Simulation summary

a Ga vacancy with added H near the interface of amorphous SiO2 on amorphous InGaZnO4, 2.6 Å into the amorphous InGaZnO4 from interface 1; r2SCAN (remark: one site in one model; the defect moves or rebonds away from this site; includes a wider rearrangement of the stack; not checked against measurements); binding energy (positive if bound) relative to a free H atom (charge +2 before and after): 5.26 eV; binding energy (positive if bound) relative to a free H atom (Fermi level at the VBM of amorphous InGaZnO4): 5.26 eV
oxygen-vacancy–hydrogen complex near the interface of an amorphous HfO2 film on amorphous In3GaZn2O8, 0.0 Å into the amorphous HfO2 from interface 2; HSE06 (remark: one site in one model; includes a wider rearrangement of the stack; a lower structure may be missing; the passivant doesn't stay bonded at the defect; not checked against measurements); binding energy (positive if bound) relative to a free H atom (Fermi level at the VBM of amorphous In3GaZn2O8): 5.29 eV; binding energy (positive if bound) relative to a free H atom (Fermi level at mid-gap of amorphous In3GaZn2O8): 4.16 eV; binding energy (positive if bound) relative to a free H atom (Fermi level at the CBM of amorphous In3GaZn2O8): 3.03 eV
W replacing Ga, plus added H, near the interface of an amorphous Al2O3 layer on amorphous InGaZnO4, 0.5 Å into the amorphous InGaZnO4 from interface 1; r2SCAN (remark: one site in one model; includes a wider rearrangement of the stack; not checked against measurements); binding energy (positive if bound) relative to a free H atom (charge +2 before and after): 2.54 eV
an O vacancy with added H near the interface of amorphous Al2O3 on bixbyite In2O3(001), 5.2 Å into the amorphous Al2O3 from interface 1; HSE06 (remark: one site in one model; the defect moves or rebonds away from this site; includes a wider rearrangement of the stack; not checked against measurements); binding energy (positive if bound) relative to a free H atom (charge +1 before and after): 3.47 eV